{"compound": "alpha-silicon nitride", "system": "vanadium incorporated on the silicon sublattice, on the 6c site with 4 N neighbours at a mean 1.74 Å", "method": "DFT (r2SCAN)", "nearest-neighbour distance d_NN of V (neighbour: N), charge 0 [Å]": 1.85, "displacement of V from the lattice site in charge state 0 [Å]": 0.11, "nearest-neighbour distance d_NN of V (neighbour: N), charge -1 [Å]": 1.90, "displacement of V from the lattice site in charge state -1 [Å]": 0.21, "nearest-neighbour distance d_NN of V (neighbour: N), charge -2 [Å]": 1.97, "displacement of V from the lattice site in charge state -2 [Å]": 0.25}